First-principles data

When a (11-20)-oriented InAl4N2P3 surface (space group R3m, no. 160) (thickness t = 5.5 Å) is calculated with HSE12s+SOC, the electron affinity is 4.30 eV.
When a (010)-oriented CsVSSe2 surface (space group P-1, no. 2) (thickness t = 6.6 Å) is calculated with r²SCAN+rVV10, the largest local spin magnetic moment μ_spin is 0.009 μ_B.
When a neutral Ni vacancy (V_Ni) in Mo7Ni (space group Im-3m, no. 229) (32-atom host supercell, Mo-rich regime) is calculated with r2SCAN, the formation enthalpy is 3.15 eV.
When a (11-20)-oriented ordered Zr0.75Ti0.25As surface (space group P3m1, no. 156) (thickness t = 9.3 Å) is calculated with MVS, the density of states within about 0.2 eV of the Fermi energy is 0.552 states/eV per atom.
When ordered Sr0.7Ca0.3 (space group P-1, no. 2) is calculated with PET-MAD-S 1.6 (machine-learned potential), the minimum optical phonon frequency ω_min at the Γ point (imaginary modes negative) is 55.94 cm-1.
We ran Stillinger-Weber (force field) on Hg5Se3Te2 (space group Imm2) and found that its atomic volume is 30.3 Å³ per atom.
We ran HSE06 on a (100)-oriented RbNa2TaSe4 surface (space group I-42m, no. 121) (thickness t = 3.8 Å) and found that its calculated bandgap energy is 2.85 eV.
We ran HSE06 on NiCu (space group P6_3/mmc, no. 194) and found that its density of states within about 0.2 eV of the Fermi energy is 0.485 states/eV per atom and its average vF is 6.041 10⁵ m/s.
We ran MACE-MPA-0 (machine-learned potential) on TiNi3Zn2 (space group P4/mmm, no. 123) and found that its minimum optical phonon frequency ω_min at the Γ point (imaginary modes negative) is 95.17 cm-1.
We ran r²SCAN+rVV10 on a neutral Ni vacancy in LaNi2GeN (space group C2/c) (30-atom cell, from the pure elements) (remark: doubtful: it includes the strain energy of another functional's geometry) and found that its formation enthalpy is 1.43 eV.
We ran r2SCAN on Rh2ZnB (space group Cmcm, no. 63) and found that its unit cell dimension a is 2.902 Å, its b lattice parameter is 11.48 Å, its length of lattice vector c is 5.675 Å, its ρ is 9.905 g cm⁻³, its mean nearest-neighbor separation is 2.234 Å and its shortest interatomic distance is 2.155 Å.
We ran BEEF-vdW on a neutral Mo-on-Nb antisite defect (Mo_Nb) (site 3 of 3) in Nb3Mo4 (space group R3m, no. 160) (simulation box of 28 atoms) and found that its density of states within about 0.4 eV of the Fermi energy is 0.571 states/eV per atom.